Computed values

AlBV (Cmcm) by PBE => calculated Eg 0.00 eV
Au4I3Cl (Pmm2) by rev-vdW-DF2 => calculated Eg 1.07 eV